{"compound": "β-Si3N4(0001) terminated with 6.0 NH2 and 6.0 NH groups per nm²", "system": "reaction CoCp(CO)2 → Co(C5H5)(CO)* + CO (neutral ligand's displacement), 1.50 nm² cell", "method": "transition-state theory on HSE06-D3(BJ)//r²SCAN+rVV10", "remark": "not checked against measurements; a spin crossing wasn't calculated; its electronic state is in doubt", "log10(k/s⁻¹) from the adsorbed state at 300 °C": 1.7, "log10(k/s⁻¹) from the adsorbed state at 400 °C": 3.4}
{"compound": "amorphous SiO2 with 1.4 free OH per nm²", "system": "etch step (*O)3Si(OH) + HF(g) → (*O)2SiF(OH) + *OH (HF breaking the Si-O back bond), at the Si that starts bonded to O at 1.62, O at 1.63, O at 1.65 and O at 1.66 Å, whose 1.66 Å bond breaks, 1.45 nm² cell", "method": "transition-state theory on HSE06-D3(BJ)//r²SCAN+rVV10", "remark": "r2SCAN+rVV10 missed its lab check on barriers; one patch of a glass that a learned potential made; one site of one small amorphous model; the surface is metastable, as it has a lower form", "log10(k/s⁻¹) for barrier crossing from the adsorbed state at 25 °C": -1.4, "log10(k/s⁻¹) for barrier crossing from the adsorbed state at 250 °C": 4.2, "log10(k/s⁻¹) for barrier crossing from the adsorbed state at 600 °C": 7.2}